Computed values

With DFT-r2SCAN, we obtain for YZrNO2 in Pmma a harmonic average of the effective mass of holes over crystal directions of 0.519 m_e.
With WC, we obtain for a 2D sheet of BiSb5Te9 (uniaxially strained by +0.5% along a shortest lattice vector) a harmonic average of the effective mass of holes over crystal directions of 0.682 m_e.
Calculations on TiO2 in P42/nmc (on the lattice of HfO2) with r2SCAN+SOC yield a harmonic average of the effective mass of holes over crystal directions of 1.239 m_e. Experiment gives unstrained TiO2 (anatase, I41/amd) a hole mass of 0.8 m_e (298 K).
With DFT-PBE, we obtain for InGaAlSb3 in #8 a harmonic average of the effective mass of holes over crystal directions of 0.061 m_e.
Calculations on MgScGaO4 in #160 (ε_biax = +3% in the (0001) plane) with DFT-PBEsol yield a harmonic average of the effective mass of holes over crystal directions of 1.393 m_e, an E_strained − E_unstrained of 16.32 meV/atom and an average in-plane stress (tensile positive) of 7.516 GPa.
With PBE+D3(BJ), we obtain for W3MoSe4Te4 in Cm a harmonic average of the effective mass of holes over crystal directions of 1.272 m_e.
With mBJ, we obtain for Ga3AlSb4 in #25 ([010] axis strained uniaxially by -0.75%) a harmonic average of the effective mass of holes over crystal directions of 0.160 m_e.
Calculations on MgZn4S5 in #160 (ε_biax = -1.5% in the (0001) plane) with DFT-PBE yield a harmonic average of the effective mass of holes over crystal directions of 0.480 m_e, an E_strained − E_unstrained of 3.990 meV/atom and an average in-plane stress (tensile positive) of -2.094 GPa.
Calculations on NaLiSe2 in #164 with DFT-r2SCAN yield a harmonic average of the effective mass of holes over crystal directions of 1.179 m_e and a ΔE vs. P63/mmc order of -10.83 meV/atom.
Calculations on GaAlO3 in #8 with DFT (LDA) yield a harmonic average of the effective mass of holes over crystal directions of 3.720 m_e.
With DFT-r2SCAN, we obtain for Ta3VO10 in #6 (+3% (001) biaxial strain, out-of-plane dimension fixed) (remark: doubtful) a harmonic average of the effective mass of holes over crystal directions of 2.895 m_e.
Calculations on CsLi2CuO2 in I4/mmm with DFT-PBEsol (remark: doubtful) yield a harmonic average of the effective mass of holes over crystal directions of 2.646 m_e.
With DFT-PBE, we obtain for potassium iodide (KI) in #225 a harmonic average of the effective mass of holes over crystal directions of 1.071 m_e.
Calculations on MgZnSiGeO6 in #146 ([0001] axis strained uniaxially by -0.5%) with DFT-PBE yield a harmonic average of the effective mass of holes over crystal directions of 2.843 m_e, an E_strained − E_unstrained of 0.251 meV/atom and a stress along the uniaxial loading direction (positive for tension) of -1.291 GPa.
With DFT (LDA), we obtain for Ti2N2O in #36 (remark: doubtful) a harmonic average of the effective mass of holes over crystal directions of 1.693 m_e.
Calculations on BaNa2S2 in #164 (at the lattice parameters of BaAg2S2) with DFT-PBE yield a harmonic average of the effective mass of holes over crystal directions of 0.967 m_e.